Relaxed structures from a DFT study of N on O's site next to Ta on Hf's site in HfO2 (Pca21); on the O site with 3 Hf at a mean 2.10 Å

They can include metastable forms, forms that only their symmetry keeps from distorting, and reference structures, such as a clean host or a free molecule. Many lattices were held, and may come from another functional. Learned potentials proposed many of the starting structures, and made any amorphous part.

A supercell with the defect (47 Hf, 1 N, 95 O and 1 Ta atoms, charge +1, net moment 1 μB), relaxed in HSE06:
144
Lattice="-5.2461 -10.0602 5.0588 -5.2461 5.0301 -10.1176 5.2461 -5.0301 -10.1176" pbc="T T T"
Hf -0.164 -1.176 -17.707
O -1.418 -4.792 -16.43
O -1.443 0.172 -16.414
N -3.294 -2.748 -15.856
O -0.741 -2.109 -15.823
Hf -2.45 -6.198 -15.174
Hf 0.17 -3.855 -15.163
Ta -2.418 -1.087 -15.17
O -3.836 -5.213 -13.914
O -1.221 -4.831 -13.907
O -3.763 -0.205 -13.937
O -1.201 0.184 -13.926
O -4.538 -7.888 -13.362
O -1.917 -7.196 -13.368
O 0.696 -2.859 -13.355
O -1.953 -2.135 -13.447
O -4.574 -2.893 -13.31
Hf -2.793 -8.883 -12.645
Hf -5.415 -6.206 -12.637
Hf -0.176 -6.203 -12.642
Hf 2.453 -3.858 -12.636
Hf -2.803 -3.844 -12.647
Hf -0.157 -1.169 -12.642
Hf -2.786 1.195 -12.62
O -4.048 -10.233 -11.38
O -1.414 -9.872 -11.38
O -4.024 -5.218 -11.384
O 1.215 -5.22 -11.38
O -1.41 -4.836 -11.385
O 3.841 -4.842 -11.374
O -4.035 -0.181 -11.395
O -1.404 0.186 -11.391
O -0.72 -2.181 -10.87
O -3.319 -7.884 -10.832
O -5.956 -7.21 -10.844
O -0.703 -7.195 -10.834
O -3.33 -2.852 -10.842
O 1.912 -2.863 -10.828
O -5.959 -2.17 -10.823
O -3.329 2.172 -10.829
Hf -2.45 -11.233 -10.109
Hf -5.041 -8.859 -10.101
Hf 0.165 -8.89 -10.12
Hf -2.444 -6.192 -10.115
Hf 2.798 -6.208 -10.11
Hf -5.072 -3.86 -10.115
Hf 0.164 -3.859 -10.121
Hf -2.452 -1.169 -10.112
Hf -5.081 1.172 -10.116
O -3.837 -5.214 -8.854
O -6.462 -4.842 -8.855
O -1.215 -4.842 -8.855
O -3.839 -0.183 -8.857
O -6.462 0.182 -8.854
O -1.216 0.189 -8.857
O -3.83 -10.243 -8.847
O -1.212 -9.869 -8.847
O 1.404 -5.219 -8.842
O 4.035 -4.837 -8.832
O -1.92 -12.229 -8.304
O -4.53 -7.884 -8.303
O 0.72 -7.89 -8.299
O -7.155 -7.201 -8.31
O -1.904 -7.196 -8.3
O 3.352 -7.206 -8.324
O -4.536 -2.856 -8.306
O 0.701 -2.868 -8.3
O -7.168 -2.163 -8.294
O -1.912 -2.17 -8.314
O -4.55 2.168 -8.295
Hf -0.17 -11.235 -7.579
Hf -2.785 -8.884 -7.577
Hf 2.458 -8.896 -7.631
Hf -5.412 -6.191 -7.58
Hf -0.171 -6.21 -7.592
Hf -8.044 -3.856 -7.582
Hf -2.79 -3.855 -7.583
Hf 2.445 -3.841 -7.602
Hf -5.415 -1.177 -7.583
Hf -0.176 -1.17 -7.583
Hf -2.798 1.175 -7.583
O -4.033 -10.247 -6.324
O 1.219 -10.224 -6.324
O -1.41 -9.877 -6.317
O 1.279 -5.291 -6.281
O -9.273 -5.217 -6.321
O -4.016 -5.217 -6.323
O -6.644 -4.833 -6.324
O -1.374 -4.841 -6.325
O -4.037 -0.181 -6.322
O -1.414 0.186 -6.322
O -0.705 -12.227 -5.772
O -3.313 -7.891 -5.768
O -5.951 -7.199 -5.782
O -0.67 -7.212 -5.78
O -8.575 -2.856 -5.775
O -3.324 -2.859 -5.78
O 1.915 -2.876 -5.784
O -5.947 -2.15 -5.771
O -0.703 -2.173 -5.77
O -3.359 2.188 -5.784
Hf 0.175 -13.913 -5.052
Hf -2.456 -11.237 -5.054
Hf -5.071 -8.881 -5.051
Hf -7.691 -6.196 -5.052
Hf -5.067 -3.849 -5.052
Hf -2.453 -1.173 -5.05
Hf 0.143 -8.911 -5.032
Hf -2.437 -6.201 -5.048
Hf 0.176 -3.849 -5.049
O -3.844 -10.256 -3.793
O -1.228 -9.885 -3.784
O -9.086 -5.223 -3.79
O -3.824 -5.213 -3.799
O -1.181 -4.861 -3.79
O -6.457 -4.841 -3.794
O -3.845 -0.177 -3.798
O -1.219 0.186 -3.789
O -1.917 -12.234 -3.249
O -4.543 -7.892 -3.246
O -7.168 -7.198 -3.248
O -1.923 -7.206 -3.247
O -4.536 -2.856 -3.247
O 0.708 -2.879 -3.245
O -1.913 -2.174 -3.249
Hf -2.803 -8.893 -2.52
Hf -5.42 -6.207 -2.524
Hf -0.179 -6.229 -2.501
Hf -2.792 -3.857 -2.519
Hf -0.171 -1.175 -2.523
O -4.033 -10.254 -1.261
O -1.407 -9.876 -1.261
O -4.038 -5.218 -1.269
O -1.415 -4.848 -1.26
O -3.334 -7.896 -0.716
O -5.961 -7.205 -0.719
O -3.327 -2.865 -0.711
O -0.705 -2.172 -0.724
Hf -2.453 -11.233 0.004
Hf -5.078 -8.888 0.009
Hf -2.46 -6.212 0.006
O -3.84 -10.257 1.267
O -3.848 -5.228 1.255
O -4.543 -7.894 1.814
